{"formula": "cubic tungsten mononitride", "sg": "Pm-3m, #221", "case": "substitutional carbon on the nitrogen site, on 1 of 12 sublattice sites", "xc": "DFT-r2SCAN", "a-axis lattice constant [angstrom]": 4.109, "average distance from the dopant site to its 4 nearest neighbors [angstrom]": 2.046, "ΔV_atom/V_atom [%]": 0.591}
{"formula": "tetragonal YZr₂Zn", "sg": "P4mm, #99", "case": "neutral zinc vacancy defect, supercell of 32 atoms", "xc": "DFT-r2SCAN", "average outward breathing displacement of the defect's nearest neighbours [angstrom]": -0.033, "maximum displacement of a host atom from its unrelaxed position [angstrom]": 0.100}